DFT results

crystal, space group, functional, phonon-limited mass resistivity at 300 K [μΩ cm g/cm³]
As3 In4 Te1, I-42m, "derived from the Boltzmann equation for a metal (on r2SCAN's electron-phonon coupling, with PBEsol's spin-orbit correction)", 227.9
Ti5Sn3, P63/mcm, "derived from the Boltzmann equation for a metal (on r2SCAN's electron-phonon coupling, with PBEsol's spin-orbit correction)", 620.3
rock salt indium monotelluride, -, "derived from the Boltzmann equation for a metal (on r2SCAN's electron-phonon coupling, with PBEsol's spin-orbit correction)", 166.6
S5 Sc5 Te1, C2/m, "derived from the Boltzmann equation for a metal (on r2SCAN's electron-phonon coupling, with PBEsol's spin-orbit correction)", 195.2